crystal	space group	functional	result	observed
rock-salt ScC	Fm-3m	PBEsol	density 3.793 g/cm³; mean distance to the nearest neighbour 2.319 Å; lattice constant a 4.638 Å; mean distance from the Sc site to its 6 nearest neighbours 2.319 Å	density = 3.59 g/cm³
rhombohedral ZnAl₇	R-3m	LDA	density 3.399 g/cm³; mean distance to the nearest neighbour 2.773 Å; lattice constant a 2.813 Å; lattice constant c 54.36 Å; mean distance from the Zn site to its 12 nearest neighbours 2.762 Å	-
rhombohedral Sb₂OSeTe	R3m	PBE+D3(BJ)	density 6.674 g/cm³; mean distance to the nearest neighbour 2.685 Å; lattice constant a 3.890 Å; lattice constant c 26.55 Å; mean distance from the Sb site to its first shell of neighbours 2.728 Å	-
hexagonal ordered Sr₀.₅Ca₀.₅Pt₅	P6/mmm	PBE	density 15.29 g/cm³; mean distance to the nearest neighbour 2.779 Å; lattice constant a 5.426 Å; lattice constant c 8.849 Å; mean distance from the Ca site to its 18 nearest neighbours 3.376 Å	-